Simulation summary

With r2SCAN, we obtain for a silicon dangling bond with three oxygen back bonds near the interface between SiO2 and Si(001) (model 3) (3.6 Å into the amorphous SiO2 from interface 2, total charge 0, reaction: Si-H + HCl → Si-Cl + H2) (remark: one path at one site in one model; only H's modes are counted; not checked against measurements) a vibrational zero-point term in the forward activation barrier for ¹H of -0.077 eV, a zero-point vibrational energy (ZPVE) correction to the forward barrier height, deuterium case of -0.054 eV, a change in reverse barrier height due to zero-point energy, H case of -0.012 eV, a zero-point correction to the reverse barrier with deuterium of -0.009 eV, a ZPE(final state) − ZPE(initial state), H isotope of -0.064 eV and a reaction ZPE change, products minus reactants, with D of -0.046 eV.